First-principles data

Calculations on the (100) face of sodium copper trifluoride (Pnma, No. 62) (slab thickness = 11.1 Å) with HSE06 hybrid DFT yield a calculated band gap E_g of 4.21 eV.

With HSE06 hybrid DFT, we obtain for the (100) face of Ba-Au-Ga-Al compound BaAu2GaAl (P4/nmm, No. 129) (slab thickness = 9.2 Å) a calculated band gap E_g of 0.00 eV.

Calculations on the (100) face of BaSe2S (P-421m, No. 113) (slab thickness = 7.1 Å) with DFT (PBEsol) yield a calculated band gap E_g of 1.27 eV.

Calculations on the (10-10) face of platinum bismuth telluride Pt3Bi4Te2 (P31m, No. 157) (slab thickness = 12.2 Å) with HSE06 hybrid DFT yield a calculated band gap E_g of 0.00 eV.

With N12, we obtain for a two-dimensional crystal of Zr2SSeTe2 (Pm, No. 6) (2-layer) a calculated band gap E_g of 0.00 eV.

With DFT (PBEsol), we obtain for the (11-20) surface of CaMgAu4In2 (R-3m) (11.9 Å film) a calculated band gap E_g of 0.00 eV.

With HSE06 hybrid DFT, we obtain for the (110) face of HgGeSb2 (I-42d, No. 122) (slab thickness = 9.0 Å) a calculated band gap E_g of 0.32 eV.

With HISS, we obtain for the (100) face of Ir-Zn compound IrZn8 (I4/mmm, No. 139) (slab thickness = 12.2 Å) a calculated band gap E_g of 0.00 eV.

Calculations on the (100) face of Ca-La-Pd compound CaLa2Pd (Pnma, No. 62) (slab thickness = 11.1 Å) with HSE06 hybrid DFT yield a calculated band gap E_g of 0.00 eV.

With r2SCAN+D3(BJ), we obtain for AsSb2P3 (Cm, No. 8) a calculated band gap E_g of 0.28 eV.

With HISS, we obtain for the (010) face of yttrium cobalt bromide Y6CoBr10 (P-1, No. 2) (slab thickness = 8.0 Å) a calculated band gap E_g of 0.99 eV.

With TM, we obtain for the La-Y-Al compound LaY4Al2 (R-3m, No. 166) a calculated band gap E_g of 0.00 eV.

With HSE06 hybrid DFT, we obtain for the (11-20) face of lithium azide (R-3m, No. 166) (slab thickness = 4.9 Å) a calculated band gap E_g of 5.04 eV.

Calculations on the Gd-Pd-Cd compound GdPdCd (P-62m, No. 189) with BEEF-vdW yield a calculated band gap E_g of 0.00 eV.

With HSE06 hybrid DFT, we obtain for Ag4SiGeS6 (Cm) a calculated band gap E_g of 2.05 eV.

Calculations on a film, in (001) orientation, of dysprosium titanium germanide DyTiGe (ca. 8 Å thick, outermost dysprosium exchanged for lutetium) with HSE06 hybrid DFT yield a calculated band gap E_g of 0.00 eV.